First-principles data

Within r²SCAN, Si: the Si(001) surface with 2 Cl and 1 O added, structure ccdd25 is found to have an E − E_initial of -1.51 eV. MoS2: monolayer MoS2 with 1 Mo, 1 N and 2 O added, and 2 S removed, structure 80e487 was studied in r²SCAN, where its E − E_initial equals 0.06 eV. Within r²SCAN, HfO2: monoclinic HfO2 with 1 Ag, 2 N and 1 H added, and 3 O removed, structure 8f030b is found to have an E − E_initial of -0.23 eV. AlN: AlN with 3 N, 1 Sc and 1 Si added, and 2 Al removed, in charge state +1, structure 7fcc37 was studied in PBEsol, where its E − E_initial equals -0.53 eV. Within PBEsol, Al2O3: α-Al2O3 with 1 Al and 1 H added, in charge state +2, structure be9a86 is found to have an E − E_initial of 1.08 eV. Within PBEsol, InAs: the InAs(110) surface with 1 O and 2 S added, structure c88027 is found to have an E − E_initial of 0.00 eV. GaN: GaN with 2 C added and 1 N removed, structure 397de9 was studied in PBEsol, where its E − E_initial equals -0.56 eV. Within r²SCAN, ZrO2: monoclinic ZrO2 with 2 Al and 1 O added, and 2 Zr removed, in charge state −1, structure eb7a87 is found to have an E − E_initial of -1.04 eV. In2O3: In2O3 with 4 F added and 1 O removed, in charge state −1, structure 45e4b4 was studied in r²SCAN, where its E − E_initial equals -0.14 eV. Within r²SCAN, SiO2: α-quartz with 1 F, 2 Ge and 2 O added, and 2 Si removed, in charge state −1, structure f454bd is found to have an E − E_initial of -3.21 eV. InP: InP with 1 Si and 2 H added, and 2 In removed, structure ebbe8b was studied in r²SCAN, where its E − E_initial equals -1.64 eV. MgO: MgO with 2 B, 1 C and 2 O added, and 2 Mg removed, structure b90fb1 was studied in PBEsol, where its E − E_initial equals -11.89 eV.